Calculated properties

PBEsol run on Mn3HgSe2Te2 (P3m1) (remark: not the ground state) finished: volume = 28 Å³/atom
r2SCAN run on Ag2CdGeSe2Te2 (C2) finished: formation energy = -0.3 eV/atom
r2SCAN run on Mn2FeSn3 (Cmmm) finished: density of states within about 0.2 eV of the Fermi level = 0.582 states/eV per atom, spin polarisation near the Fermi level = -8.25 %, largest spin moment on one atom = 3.452 μB
PET-OMat-S (machine-learned potential) run on Ir4 Ni1 (R-3m, no. 166), biaxial ε∥ = -3%, (0001) plane (remark: without LO-TO splitting) finished: highest zone-center phonon frequency = 251 cm-1